First-principles data

rVV10 gives GeSb2Se2Te2 (Cm) a lattice constant a of 7.312 Å, a lattice constant b of 4.220 Å and a lattice constant c of 27.30 Å.